With r2SCAN molecular dynamics, we obtain for one impact of a neutral 5 eV Cl atom on MoS2 (monolayer) (incident along the normal, aimed at a point 0.1 Å from the highest Mo atom, on a line that passes 1.77 Å from S at the top and 1.80 Å from S at the top, slab at 0 K) (remark: one trajectory, not a mean) a deepest penetration of the chlorine projectile beneath the uppermost slab atom (negative if it stays above that atom) of -1.10 Å, a minimum over time of the distance from the projectile to the nearest Mo atom of 2.73 Å, a minimum over time of the distance from the projectile to the nearest S atom of 2.05 Å, a highest single-atom sulfur recoil energy in the target of 0.75 eV and a highest single-atom molybdenum recoil energy in the target of 0.26 eV.
With r2SCAN molecular dynamics, we obtain for one impact of a neutral 25 eV Cl atom on bare Cu(111) surface (incident along the normal, on a line that passes 0.71 Å from Cu at the top and 1.90 Å from Cu at the top, slab at 0 K) (remark: one trajectory, not a mean) a deepest penetration of the chlorine projectile beneath the uppermost slab atom (negative if it stays above that atom) of -0.82 Å, a minimum over time of the distance from the projectile to the nearest Cu atom of 1.38 Å and a highest single-atom copper recoil energy in the target of 14.74 eV.
With r2SCAN molecular dynamics, we obtain for one impact of a neutral 25 eV Cl atom on bare Mo(110) surface (incident along the normal, on a line that passes 0.87 Å from Mo at the top and 0.84 Å from Mo 2.1 Å below the top, slab at 0 K) (remark: one trajectory, not a mean) a deepest penetration of the chlorine projectile beneath the uppermost slab atom (negative if it stays above that atom) of -0.85 Å, a minimum over time of the distance from the projectile to the nearest Mo atom of 1.52 Å and a highest single-atom molybdenum recoil energy in the target of 10.75 eV.